Task: estimate the HSE06 on r2SCAN geometries result for an O atom (neighbours Ga at 1.79 Å (which has 3 O), Zn at 1.92 Å (4 O), In at 2.22 Å (6 O); 2.28 Å from the defect) at an O vacancy holding one H (charge +1; as H on metal; the missing O was bonded to 1 In, 1 Ga and 1 Zn; nearest metals Ga at 1.9 Å, In at 2.1 Å, Zn at 2.2 Å, Ga at 3.5 Å and Zn at 3.6 Å) in amorphous oxide with a metal composition of In:Ga:Zn = 1:4:1 (remark: such values missed their lab check; a learned potential made the glass).
Answer: nuclear quadrupole coupling constant C_Q of ¹⁷O 5.65 MHz and asymmetry parameter of the nuclear quadrupole interaction 0.52

Q: What does HSE06-D3(BJ)//r2SCAN+rVV10 give for the reaction O-H* + Mn(EtCp)2 → O-Mn(EtCp)* + EtCpH (first ligand exchange) on hydroxylated α-Al2O3(0001), with 15.3 bridging OH per nm² (1.37 nm² cell) (remark: not checked against measurements; the gas's spin state is unsure)?
A: The E_ads before reaction (negative = bound) is -1.92 eV, the net reaction energy including product desorption, from separated reactants to separated products is -1.08 eV, the reaction energy from separated reactants to separated products, best site found is -1.18 eV and the reaction energy from separated reactants to adsorbed products, before desorption is -1.97 eV.

Q: What does DFT-r2SCAN give for the recoil ejection of SiO from the surface of initially bare β-Si3N4(10-10), then modified (2 N replaced by 3 O: 3.0 per nm²) (kick along the outward normal to the group SiO as a whole with ligands that it shared with its neighbours, which has 1 Si-N, 2 Si-O and 1 O-Si bonds to the surface and whose Si lies 1.04 Å below the highest atom, 1.32 nm² cell at 0 K) (remark: on a coarse k-mesh that may miss the band edges)?
A: The computed slab band gap before the recoil is 3.65 eV.

Q: What does HSE06 on r2SCAN+rVV10 geometries give for monolayer ZrSe2 on a polar monolayer of CuBiP2Se6 (√3×√3 on 1×1 cells, rotated by 30°, the polar layer strained to fit, the polar layer's dipole away from ZrSe2, which lies on its side without the Cu) (remark: not checked against measurements)?
A: The computed VBM–CBM gap is 1.21 eV.

Q: What does RPBE//r2SCAN+rVV10 give for the etch step *Ga + *OH + HCl(g) → *Ga-Cl + H2O(g) (HCl turning OH into H2O; once the site has reacted with 1 HCl) on bare β-Ga2O3(010) (1.37 nm² cell) (remark: not checked against measurements; the surface is metastable, as it has a lower form)?
A: The adsorption energy E_ads before reaction (negative = exothermic) is 0.05 eV, the reaction energy ΔE_r (free reactants → free products) is 0.11 eV and the reaction energy from separated reactants to adsorbed products is -0.60 eV.

Q: What does optB88-vdW//rev-vdW-DF2 give for the reaction Ru(Me-amd)2(CO)2* → Ru(Me-amd)(CO)2* + Me-amd* on Al-terminated RuAl(100) precovered with 1.9 CH3CH(CH2)CH3 per nm² (1.61 nm² cell, Me-amd: N,N'-dimethylacetamidinate) (remark: the same calculation in rev-vdW-DF2 missed its lab check on clean surfaces' barriers; the barrier may be far too high, as the path may not begin at the reactant's lowest pose; DFT didn't follow the whole path)?
A: The intrinsic activation energy of the surface step, from the adsorbed reactant is 0.91 eV and the saddle-point energy with respect to the gaseous reactant is -2.01 eV.

Q: What does HSE06 (partly with r2SCAN force constants) + T-matrix and Boltzmann transport give for interstitial Al in 4H-SiC in P63mc (4H polytype, charge +1, no free-carrier scattering, 1e20 defects/cm³, averaged over directions) (remark: the same calculation in r2SCAN missed its lab check on dopants that give free carriers; the defect's scattering is probably a little low; from a small supercell, whose images affect the defect strongly)?
A: The relative decrease in lattice thermal conductivity κ_L at 300 K is 55 % and the thermal resistivity increment ΔW (300 K) is 2.6 m K/kW.

Task: estimate the DD-PBE0 + transition-state theory with r2SCAN prefactors result for H interstitial in amorphous In-Sn-O (In:Sn = 9:1) (realization no. 3 of the 153-atom cell) (remark: a learned potential made the glass; the activation energy is too high, to judge by measurements on In-Ga-Zn oxides).
Answer: activation energy of diffusion for the defect in the +1 charge state, 100–400 °C 1.24 eV and log10 of the pre-exponential factor of the diffusion coefficient in cm²/s, q = +1, from 100 to 400 °C -0.7

Q: What does r2SCAN with half a core hole give for an O atom (neighbours Ga at 1.88 Å (which has 4 O), Ga at 1.91 Å (4 O), Zn at 1.93 Å (3 O); 2.98 Å from the defect) at an O vacancy (charge +2; the missing O was bonded to 2 Ga and 1 Zn; nearest metals Zn at 2.6 Å, Zn at 3.0 Å, Ga at 3.1 Å, Ga at 3.2 Å and Ga at 3.6 Å) in amorphous Ga-Zn-O with Ga:Zn = 2:1 (spectrum broadened by 1 eV, photon energies calibrated using the experimental ZnO peak) (remark: such values missed their lab check; a learned potential made the glass)?
A: The rising-edge energy at 0.25 Mb in the O K-edge absorption spectrum is 532.73 eV, the centroid energy of the O K-edge absorption spectrum between 528 and 548 eV is 538.86 eV, the O K-edge XAS peak position (1st of 3 peaks) is 534.4 eV, the O K-edge XAS peak position (peak 2 of 3) is 537.7 eV and the O K-edge absorption peak energy (3rd of 3 peaks) is 541.9 eV.

Task: estimate the r2SCAN ΔSCF on r2SCAN+rVV10 geometries result for a C atom (in C7H20NSi, which has no bond to the surface; bonded to 3 H and C; 2.3 Å above the adsorbate-free surface's top heavy atom) of reacted SiMe3(NEt2) (turned into C7H20NSi (with H from the slab, with no bond to the surface)) on hydroxylated anatase TiO2(001), with 4.7 terminal OH per nm² (coverage 0.78 per nm²) (remark: not checked against measurements; the real surface's full reconstruction is left out; other products may be lower).
Answer: core-level C 1s binding-energy shift (relative to C bonded to 3 H and C in gaseous SiMe3(NEt2)) 0.54 eV, initial-state part of the C 1s shift (relative to C bonded to 3 H and C in gaseous SiMe3(NEt2)) 1.52 eV and final-state (screening) part of the C 1s shift (relative to C bonded to 3 H and C in gaseous SiMe3(NEt2)) -0.98 eV

Q: What does DD-r2SCAN give for a P atom occupying an Al lattice site in wurtzite AlN (N↑ − N↓ equivalent to 1 μB at q = +1 and 0 μB at q = 0, higher-lying local minimum at q = 0) (remark: one charge is never the lowest (negative U))?
A: The transition level ε(+/0) measured from the VBM is 4.04 eV and the transition level ε(+/0) measured down from the CBM is 2.60 eV.

Q: What does ωB97M-V/SMD//B3LYP-D4 give for HCl-mediated Ti–O bond scission in the TiO2 model cluster Ti(OH)2F-OTi(OH)3 in water (explicit solvation by 3 extra waters, 1 molar etchant in preassociated form, bond from metal to entering group formed first) (remark: this method missed its lab check; a lower path may exist; the metal has fewer neighbors than in many solids, so may react far more easily than its film; the metal may hold too few waters; ωB97M-V's barriers on metals are below measured ones; forms with a further bridge, which can be much lower, were left out)?
A: The Gibbs energy of activation at 25 °C taken as the largest increase from the reactants or any preceding minimum is 41.9 kJ mol⁻¹ and the log10 of the pseudo-first-order Eyring rate constant per bond in s⁻¹ at 25 °C and 1 mol/L preassociated etchant is 5.4.

Q: What does DD-PBE0 on HSE06 geometries give for a substitutional Ti atom in cubic diamond (C) (charge +1, spin 1/2, about C1 symmetry, nucleus: Ti with 12 C at 1.81 to 2.61 Å, part of the defect and with the most spin) (remark: transition-metal guests' couplings missed their lab check; much of the isotropic part may be the PAW potential's error; the orbital term is left out, and may be large)?
A: The isotropic HFCC of titanium-47 is 3.03 MHz.

Q: What does HISS give for Cu_i near the SiO2/Si0.75Ge0.25(001) interface, Si0.75Ge0.25 coherently strained to Si (2.3 Å into the Si0.75Ge0.25 from interface 2, bonded to 1 Ge + 5 Si at charge +1) (remark: one site in one model; shallow levels aren't counted)?
A: The stable charge from the valence band maximum to the conduction band minimum of Si0.75Ge0.25 is 1 e.

Q: What does HSE06 ΔSCF on r2SCAN geometries give for a pair made of a N atom occupying a P lattice site and a Mg atom occupying an In lattice site in cubic InP in #216 (charge -1, atom: Mg with 1 N at 2.10 Å and 3 P at 2.57 Å, part of the defect) (remark: such values missed their lab check, which had only other elements; one k-point can split like atoms by about 0.3 eV; the frozen core may make Mg's shifts 10 to 20% too large)?
A: The Mg 2p BE shift referenced to the magnesium-on-indium defect with charge -1 is 0.34 eV.

Task: estimate the ωB97X-D3(BJ) result for the reactant complex of the gas-phase protolysis SiH(N(CH3)2)3 + HCOOH → Si(N(CH3)2)3(OCHO) + H2 (singlet).
Answer: entropy change from the isolated reactants at 298 K and 1 bar -165.2 J/(mol K) and Σq_Hirshfeld (atoms of reactant 1) 0.10 e

Q: What does HISS give for missing O atom near the interface of an Al2O3 film on GaN(0001) (1.1 Å deep in a-Al2O3 on N-face GaN (000-1), interface 2) (remark: one site in one model; shallow levels aren't counted; a nearby site is lower; a lower state of another sort isn't counted; the defect moves or rebonds away from this site; a lower structure may be missing)?
A: The stable charge state q at E_F = E_V (GaN) is 2 e and the stable charge q at the GaN conduction-band edge Fermi level position is 0.00 e.

Task: estimate the r2SCAN with a full core hole result for an O atom (neighbours Zn at 1.90 Å (which has 4 O), In at 2.08 Å (5 O), In at 2.10 Å (6 O)) in amorphous oxide with a metal composition of In:Ga:Zn = 3:2:1 (sample 6, generated by quenching, no defect introduced, smeared by 1 eV, energy axis anchored to the peak position measured for ZnO) (remark: not checked against measurements; a learned potential made the glass).
Answer: O K-edge XAS peak cross-section (1st of 2 peaks) 0.86 Mb and O K-edge absorption cross section at the 2nd of 2 peaks 0.95 Mb

Task: estimate the PBEsol on HSE06 geometries result for an O vacancy (charge 0; 3.1 Å into the amorphous SiO2 from the interface; nearest its centre are Si at 1.4 Å, Si at 1.4 Å and O at 2.2 Å) in a stack of amorphous ZrO2 film on amorphous SiO2 (remark: atoms' shifts narrowly missed their lab check; one small model of the interface).
Answer: defect-induced O 1s core-level binding-energy shift without final-state effects, for an individual atom 2.7 Å from the defect centre -0.05 eV, defect-induced O 1s core-level binding-energy shift without final-state effects, for an individual atom 3.1 Å from the defect centre 0.05 eV, defect-induced Si 2p core-level binding-energy shift without final-state effects, for an individual atom 3.2 Å from the defect centre 0.08 eV, defect-induced Si 2p core-level binding-energy shift without final-state effects, for an individual atom 3.3 Å from the defect centre 0.00 eV, change in O 1s binding energy on introducing the defect (initial-state model, single atom, lower in value of 2 kinds of site 3.3 Å from the defect centre) 0.08 eV and initial-state O 1s BE shift due to the defect for the atom with the higher of 2 distinct values 3.3 Å from its center 0.15 eV

Task: estimate the HSE06-D3(BJ)//r2SCAN+rVV10 result for the ligand transfer F* + Hhfac → hfac* + HF, which hands hfac to the added Ga atom (originally bonded to 6 F) on (01-12) GaF3 with one additional GaF3 unit (in-plane supercell area: 2.01 nm2) (remark: not checked against measurements; a surface atom is also pulled from its site).
Answer: ΔE from the most strongly bound state found to the isolated products 1.25 eV

Task: estimate the PBEsol ΔSCF on r2SCAN geometries result for In on Hf's site next to Sn on Hf's site in monoclinic HfO2 in P21/c (charge -1, atom: Sn with 7 O at 2.04 to 2.43 Å, part of the defect) (remark: such values missed their lab check, which had only other elements).
Answer: Sn 3d BE shift referenced to the tin-on-hafnium defect with charge 0 -0.22 eV

Task: estimate the ωB97M-V/SMD//B3LYP-D4 result for the aqueous oxidation of the Si-Si bond of Si(OH)3-SiH2CH3 (a cluster model of carbon-doped silicon) by peracetic acid (extra explicit H2O: 3, etchant: 1 mol/L, reaction type: multistep oxidation) (remark: this method missed its lab check).
Answer: product complex (PC) electronic energy relative to infinitely separated reactants -622.2 kJ mol⁻¹

Task: estimate the optB88-vdW//rev-vdW-DF2 result for the reaction Mo(CH2CHCH2)Cp(CO)2* → Mo(CH2CHCH2)(CO)2* + (Cp)* on Mo(111) (remark: the same calculation in rev-vdW-DF2 missed its lab check; the barrier may be far too high, as the path may not begin at the reactant's lowest pose; only an estimate, as no saddle converged).
Answer: intrinsic activation energy of the surface step, from the adsorbed reactant 1.27 eV and saddle-point energy with respect to the gaseous reactant -3.35 eV

Task: estimate the DFT-r2SCAN result for a Ga atom (bonded to 4 O; 3.55 Å from the defect) at an O vacancy holding one H (charge -1; as H on metal; the missing O was bonded to 2 Ga and 1 Zn; nearest metals Ga at 1.7 Å, Ga at 2.0 Å, Zn at 2.2 Å, Ga at 3.6 Å and Ga at 3.6 Å) in amorphous Ga-Zn oxide (Ga:Zn = 1:1) (remark: such values missed their lab check; a learned potential made the glass; metals trap two of the electrons).
Answer: C_Q(⁷¹Ga) -21.7 MHz and asymmetry parameter of the nuclear quadrupole interaction 0.48

Q: What does DFT-r2SCAN give for a Ti atom occupying a La lattice site in hexagonal La2O3 in #164 (net magnetization 0 μB (q = +1), 1 μB (q = 0)) (remark: the host also self-traps holes; such energies were too low in their lab check)?
A: The vertical luminescence energy for valence-band hole capture, initial defect charge 0 is 2.33 eV.

Task: estimate the DFT-r2SCAN result for an ordered alloy with Hf on 1 of 8 Ti sites in TiN in Fm-3m (neutral Ti7HfN8 cell of symmetry Fm-3m, in tension along [100], other stresses relaxed).
Answer: length of the most stretched Ti–N bond at 12.5% tensile strain 2.431 Å, length of the most stretched Ti–N bond at 13.8% tensile strain 2.469 Å, length of the most stretched Ti–N bond at 15% tensile strain 2.502 Å and length of the most stretched Ti–N bond at 17.5% tensile strain 2.576 Å

Task: estimate the PBEsol ΔSCF on HSE06 geometries result for a Si atom (bonded to 3 N at 1.75 to 1.85 Å and 2 Si at 2.28 to 2.48 Å; 1.3 Å from the defect's centre; 4.7 Å into the amorphous Si3N4 from the interface at the N face (000-1) of Al0.25Ga0.75N) at an N vacancy (charge -1; 5.3 Å into the amorphous Si3N4 from the interface at the N face (000-1) of Al0.25Ga0.75N) in a stack of Si3N4/Al0.25Ga0.75N (polar faces) (remark: atoms' shifts narrowly missed their lab check; one small model of the interface; the frozen core made Si's shifts 12% too large in test molecules).
Answer: Si 2p chemical shift relative to the same atom in the absence of the defect -1.54 eV, initial-state part of the defect-induced Si 2p BE shift (same atom, with vs. without the defect) -1.11 eV and core-hole screening contribution to the Si 2p shift with respect to the same atom in the absence of the defect -0.43 eV

Task: estimate the DFT-PBEsol result for a lone Sn adatom at a square-microfaceted A step on Ag(111) (remark: the same calculation in r2SCAN+rVV10 missed its lab check on metal adatoms).
Answer: adsorption energy at the base of the step, with respect to an isolated atom (negative means binding) -4.132 eV

Q: What does DFT-HSE06 give for Mn on Zr's site in monoclinic ZrO2 in P21/c (charge 0, spin 3/2, about C1 symmetry, nucleus: O with 1 Mn at 2.03 Å and 3 Zr at 2.18 to 2.29 Å, 2.03 Å from the atom with the most spin)?
A: The p-projected spin magnetization within the atom's PAW sphere is -0.027 electrons.

Task: estimate the optB88-vdW//rev-vdW-DF2 result for the reaction 1.362 W(s) + CH3OH(g) → 0.02128 W17O47(s) + WC(s) + 2 H2(g) (remark: not checked against measurements).
Answer: ZPE-uncorrected reaction energy (electronic energies only) -1.41 eV, free energy of reaction, ΔG_r, at 200 °C and a partial pressure of 1 bar for each gas -2.11 eV, free energy of reaction, ΔG_r, at 300 °C and a partial pressure of 1 bar for each gas -2.16 eV and free energy of reaction, ΔG_r, at 400 °C and a partial pressure of 1 bar for each gas -2.23 eV

Q: What does rev-vdW-DF2 give for atomic Ru adsorbed on Ru(0001) precovered with 3.9 CO per nm² (1.02 nm² cell)?
A: The q_ads (Bader) is -0.01 e, the adsorption-induced work function change is -0.37 eV and the maximum harmonic vibrational wavenumber of the adsorbate is 213 cm-1.

Q: What does PBEsol on HSE06 geometries give for a pair made of a Fe atom occupying a Ga lattice site and a B atom occupying a Ga lattice site in wurtzite GaN (charge 0, spin 5/2, about C1 symmetry, nucleus: Ga with 4 N at 1.94 to 1.95 Å, 3.22 Å from the atom with the most spin) (remark: the sign means little, as η is near 1)?
A: The e²qQ/h for ⁶⁹Ga is -1.96 MHz.